First-principles data

tetragonal Y2Pd3AgSi4 (yttrium palladium silver silicide) [P-4m2] by r²SCAN (remark: metallic, and in good metals electrons carry most of the heat) → K/μ 2.77, longitudinal elastic wave velocity (v_l) 5.39 km/s, v_t 2.66 km/s, average acoustic velocity 2.99 km/s, Debye characteristic temperature 343 K, κ_min 0.89 W/(m·K)